Q: What does DFT (PBEsol) give for ordered V₂BSn₀.₅Ge₀.₅ (P-6m2)?
A: The frequency of the lowest Γ-point optical mode (negative values denote imaginary frequencies) is 90.39 cm⁻¹, the phonon-limited basal-plane resistivity at 300 K is 25.67 μΩ cm, the phonon-limited electrical resistivity ρc at 300 K is 37.50 μΩ cm, the electron-phonon interaction constant lambda is 0.381 and the electron MFP at 300 K is 5.402 nm.

Task: estimate the PET-OMat-S (machine-learned potential) result for Ti₄CuInN₂ (P-6m2).
Answer: frequency of the lowest Γ-point optical mode (negative values denote imaginary frequencies) 73.80 cm⁻¹

Task: estimate the MACE-MPA-0 (machine-learned potential) result for VMo₅Ge₂ (P-4m2).
Answer: frequency of the lowest Γ-point optical mode (negative values denote imaginary frequencies) 113.4 cm⁻¹

Q: What does SevenNet-0 (machine-learned potential) give for Cd3ZnSe4 (R3m)?
A: The frequency of the lowest Γ-point optical mode (negative values denote imaginary frequencies) is 29.20 cm⁻¹.

Q: What does SevenNet-l3i5 (machine-learned potential) give for Hf₃PtCu₂ (P4/mmm)?
A: The frequency of the lowest Γ-point optical mode (negative values denote imaginary frequencies) is 50.77 cm⁻¹.

Q: What does PET-OMat-S (machine-learned potential) give for BaZnSi (P-6m2)?
A: The frequency of the lowest Γ-point optical mode (negative values denote imaginary frequencies) is 94.82 cm⁻¹.

Task: estimate the EAM (force field) result for Ta3Mo2 (R-3m).
Answer: frequency of the lowest Γ-point optical mode (negative values denote imaginary frequencies) 117.5 cm⁻¹

Task: estimate the rev-vdW-DF2 result for bismuth thiochloride (P6₃mc).
Answer: frequency of the lowest Γ-point optical mode (negative values denote imaginary frequencies) 19.32 cm⁻¹, Tr(κL)/3 at 300 K 2.493 W m-1 K-1, basal-plane (⊥ c) lattice thermal conductivity at T = 300 K 3.383 W m-1 K-1, c-axis lattice thermal conductivity at 300 K 0.715 W m-1 K-1 and orientation-averaged phonon thermal conductivity at 300 K for isotopically pure material 2.501 W m-1 K-1